At the the study of adsorption in HSE06 (starting from r2SCAN's structures) level, the (101̄0) facet of Hf₃Ti₂Al₃ [P6₃/mcm, No. 193] (remark: on one of two sides that nearly tie) shows a HSE06 adsorption energy of H of -1.28 eV and a HSE06 adsorption energy difference ΔE_H* − ΔE_N* of 2.04 eV.

According to the study of adsorption in HSE06 (starting from r2SCAN's structures), the (102) facet of Mo₅B₃ [I4/mcm, No. 140] has a HSE06 adsorption energy of H of -1.128 eV.